[r2SCAN] AlHf4C2O [P-6m2, no. 187]: field gradient Vzz (O) = -0.41 ×10²¹ V/m², field gradient's asymmetry (O) = 0.00, quadrupole coupling size (O) = 0.256 MHz, highest NQR line (O) = 0.077 MHz